Computed values

According to HSE06, the (100) surface plane of MgRb$_2$Cl$_2$Br$_2$ (space group I4/mmm) (5.0 Å film) has an average nearest-neighbor distance of 2.733 Å, a z$_{max}$ − z$_{min}$ of the slab's atomic positions of 3.408 Å and a minimum atomic pair distance r$_{min}$ of 2.397 Å.